Calculated properties

Compound	Symmetry	System	Theory	Remark	Result
O_i in the W(110)/a-HfO₂/W(110) stack with 6.2 excess O per nm²	-	8.5 Å from the electrode's outer plane at interface 1, in the amorphous HfO2, 8.8×10¹³ per cm²	HSE06	one site in one model	defect charge state q at the Fermi level of the electrode -2 e; electrons donated by the defect to the electrode (Bader) -0.84; d_min of the O atom (bond to Hf) 2.07 Å; net Bader charge of the O atom -1.36 e
intermediate in the aqueous cleavage of the Si-O bond of Si(OSiH3)2(SiH3)-OSiH3 (a cluster model of silicon's native oxide) by OH⁻	-	3 further explicit waters, etchant at 1 mol/L, associative path; at this point: adduct	ωB97M-V/SMD//B3LYP-D4	-	Si-O Wiberg bond order (bond to the leaving group) 0.49; intrinsic atomic orbital (IAO) charge on the Si center 1.51 e; q_IAO(leaving O) -1.01 e
NiSi2	Fm-3m	jump of one host Si atom into a neighboring Si vacancy, 2.69 Å jump with fractional vector 0, 0, 0.5	RPBE	not checked against measurements; the real crystal may never be dilute in its defects	migration barrier 1.19 eV
180° DW on (10-10) in wurtzite-type GaN	-	the zigzag inversion boundary IDB*, at +3% biaxial strain across the polar axis	r2SCAN+rVV10	this method missed its lab check	expansion across the domain wall 5 pm
interstitial Cu solute atom in hydrogen-containing amorphous silicon nitride (SiN:H, 20% H)	-	charge +1, mean over cells	RPA on r2SCAN's orbitals	not checked against measurements; the glass is a bond-switching model; the guest binds to a flaw of the glass in some cells; from 1 of 4 cells	E_m − E_m(r2SCAN) for migration 10 Å from the lowest site 0.05 eV
gaseous MoCl5(SMe2)	-	name: pentachloro(dimethyl sulfide)molybdenum	r2SCAN-D4//ωB97X-D3(BJ)	not checked against measurements; a ground state's spin is unsure	adiabatic ionisation energy 8.20 eV
decomposition of chemisorbed or physisorbed AlClI₃ to surface-bound AlI₃ and Cl on Al/Ni-terminated NiAl(110)	-	-	harmonic transition-state theory on optB88-vdW//rev-vdW-DF2	the same calculation in rev-vdW-DF2 missed its lab check on barriers; an adsorbate has partly split; no saddle was found on the path	log10(k_f/s⁻¹) at 200 °C 5.6; log10(k_f/s⁻¹) at 300 °C 7.0; log10(k_f/s⁻¹) at 400 °C 8.0
CsCl-type RuSi(110) + 1 adsorbed C atom per cell	-	96 Å² surface cell	r2SCAN	not checked against measurements; a wider cell would probably scatter more	share of surface-reflected electrons that conserve k∥ 0.90; electron interband reflection coefficient 0.12
reaction Ir(cyclo[CH2CHCHCHCHCH])(EtCp)* → Ir(EtCp)* + cyclo[CH2CHCHCHCHCH]* on Ir(211)	-	-	harmonic transition-state theory on optB88-vdW//rev-vdW-DF2	the same calculation in rev-vdW-DF2 missed its lab check on barriers; close to its periodic image, so may depend on the cell's size; an earlier saddle may be higher	log10(k_f/s⁻¹) at 200 °C 11.9; log10(k_f/s⁻¹) at 300 °C 12.0; log10(k_f/s⁻¹) at 400 °C 12.1; log₁₀(k_−1/s⁻¹), reverse step, per site with θ = 1 for each reacting adsorbate, T = 300 °C 5.7
zinc-blende SiGe	F-43m	vacancy of Si, an ordered alloy, net spin 1 μB at charge +1 and 0 μB at charge 0	DD-r2SCAN	the spin is unsure; a lower electronic state was found; from an extrapolated curve; such barriers missed their lab check, and real ones can be far lower	classical barrier to hole trapping by the defect in charge state 0, from configuration-coordinate curves 0.00 eV; E_b (Marcus), hole capture, q = 0 0.00 eV
bcc Mo Σ33(118)[1-10] STGB	-	-	PBEsol	the same calculation in r2SCAN missed its lab check	grain boundary energy per unit area 1.928 J/m²
w-Al₀.₆₇Sc₀.₃₃N:Ga with Ga at 33.3% of cation sites	-	stress-free, one quasi-random Sc16Al16Ga16N48 cell	PBEsol	the same calculation in r2SCAN+rVV10 missed its lab check	high-frequency relative permittivity ε_∞ perpendicular to c 5.80; electronic dielectric constant along [0001] 6.05
SiHCH3 adsorbed on Si-terminated IrSi(011) (axes b < a < c)	-	-	rev-vdW-DF2	-	nearest surface Ir distance from adsorbate Si 2.38 Å; C–H bond length in the adsorbate 1.10 Å; C–Si bond length in the adsorbate 1.88 Å; Si–H bond length in the adsorbate 1.51 Å
low-density a-InGaZnO₄ model with ρ = 4.75 g·cm⁻³	-	O atom (neighbours Zn at 1.95 Å (which has 3 O), Zn at 2.09 Å (3 O), In at 2.15 Å (5 O), In at 2.18 Å (5 O); 2.77 Å from the defect) at an O vacancy holding one H (charge -1; as H on metal; the missing O was bonded to 1 In and 3 Zn; nearest metals Zn at 1.7 Å, In at 2.0 Å, Zn at 2.3 Å, Zn at 3.1 Å and Zn at 3.2 Å)	HSE06 ΔSCF on r2SCAN geometries	not checked against measurements; a learned potential made the glass; it may ionize in a larger cell; metals trap two of the electrons, and in HSE06 such forms are almost never as stable as charge +1; without the cell's charged background, about 0.2 eV higher per unit of positive charge	O 1s BE shift vs. mean O BE of the defect-free film 0.22 eV
cubic Al	Fm-3m	substitutional Zn on the Al site at the 1/2⟨110⟩ edge dislocation, Burgers vector 1/2⟨110⟩, line along ⟨112⟩, glide plane (111), one defect per 9.8 Å of line	PBEsol	-	distance between Zn and its closest neighboring atom in the bulk 2.83 Å; q_Löwdin(Zn), bulk 1.23 e
antipolar orthorhombic (Pbca) ZrO2 with Ga on 6.25% of the cation sites and Nb on 6.25% of the cation sites	-	stress-free, one quasi-random Zr28Ga2Nb2O64 cell	LDA	not checked against measurements	total energy difference with respect to the polar Pca2_1 polymorph 1.3 meV per formula unit